1. lithium tantalate [Pnma]: DFT (r2SCAN) shear modulus of elasticity 77.1 GPa, E 179 GPa, Poisson ratio (ν) 0.16, volumetric mass density 7.73 g/cm3, bulk modulus −V(∂P/∂V) 54.3 GPa, universal anisotropy index (5G_V/GR + KV/KR − 6) 4.2; vs experimental value: LiTaO3 (R3c): Young's modulus 200 GPa (approximate value), density 7.458 g/cm³ (single crystal, near-stoichiometric composition); LiTaO3 (trigonal, R3c): shear modulus 92.02 GPa (298 K, Hill average of single-crystal elastic constants), Poisson's ratio 0.207 (298 K, Hill average of measured adiabatic single-crystal elastic constants), bulk modulus 126.36 GPa (298 K, Hill average of measured adiabatic single-crystal elastic constants)
2. ScNbIr2Bi2 [Pmn2_1]: DFT (r2SCAN) effective hole mass parallel to a 0.24 m_0, c-axis hole mass mh,c 0.75 m_0